At the RPBE//rev-vdW-DF2 level, the reaction SiH3N(CH3)2* → N(CH3)2* + SiH3* on Si-terminated tetragonal WSi2(112) precovered with 4.0 N(CH3)2 per nm² (cell cross-section 1.24 nm^2) (remark: only an estimate, as no saddle converged; it binds differently on the clean surface) shows a TS energy shift, covered minus clean surface, gas-referenced of 3.11 eV.

At the PBEsol level, the band of the antisymmetric deformation of SiH3 bonded to Si (2 modes per cell) at the reacting site after the step Si2H6(g) → SiH3* + SiH3* (at the two atoms of one dimer (bare Si and bare C)) on otherwise H-terminated Si(001)-2×1 (supercell cross-section 2.4 nm²) (remark: not checked against measurements; the product may have lower forms) shows an absolute IR intensity A per cell (E-field perpendicular to the surface) of 3.3 km/mol.

According to r2SCAN, interstitial B in TaN [P-62m] (another low site, B takes a site of N and pushes that atom out, B next to 1 N, host N displaced off the lattice sites, 0.29 Å from the nearest ideal N site) has a B LVM energy (lowest of 3 modes, fixed host) of 79 meV, a second-lowest of the three local vibrational mode energies of B (host atoms fixed) of 84 meV and a highest B vibrational frequency ħω in the rigid-lattice approximation of 97 meV.

At the ωB97M-V//r2SCAN+rVV10 level, the reaction Mg* + 2 Cl* + 2 CNCH3(g) → Mg vacancy + MgCl2(CNCH3)2(g) at a top Mg atom (originally bonded to 5 Cl) on (10$\bar{1}$4) surface of MgCl$_{2}$ (1.56 nm^2 surface supercell) (remark: not checked against measurements) shows an overall ΔE per removed atom of 1.59 eV.

According to r2SCAN+rVV10, the reaction N(surface) + 3/2 F2(g) → 3 F(surface) + 1/2 N2(g) on GaN(10$\bar{1}$0) terminated by one F per top Ga and one H per top N, with 3.0 N/nm² substituted by 3 F apiece (0.99 nm^2 surface supercell) (remark: not checked against measurements; a rebuilt layer, which a real surface needn't reach) has an average ΔE of reaction over the coverage range from zero to the present coverage of -9.21 eV.

At the DD-PBE0 on HSE06 geometries level, a $\mathrm{Rh_{Mg}}$ center in MgO [Fm$\bar{3}$m] (charge 0, spin 1/2, about D4h symmetry, nucleus: Rh with 6 O at 2.12 to 2.28 Å, part of the defect and with the most spin) shows an atomic spin population (Voronoi partitioning) of 0.794 electrons.

According to rev-vdW-DF2, Ti(N(CH3)2)2Cl2 adsorbed on Al-terminated Al3Ti(110) precovered with 2.9 N(CH3)2 per nm² (cell cross-section 1.4 nm^2) (remark: the layer rearranges into a higher form than its reference, and a lower one may exist) has a change in work function due to adsorption of -0.09 eV and a maximum harmonic vibrational wavenumber of the adsorbate of 3076 1/cm.

At the optB86b-vdW on r2SCAN geometries level, dissolved Fe in IrSi [Pnma] (rich limits from the elemental reference phases or the onset of spontaneous vacancy formation, neglecting secondary compound phases) (remark: not checked against measurements) shows an Ir-rich equilibrium activation enthalpy of interstitial diffusion, with its most stable site as the zero of energy of 2.59 eV and a Si-rich equilibrium activation enthalpy of interstitial diffusion, with its most stable site as the zero of energy of 3.89 eV.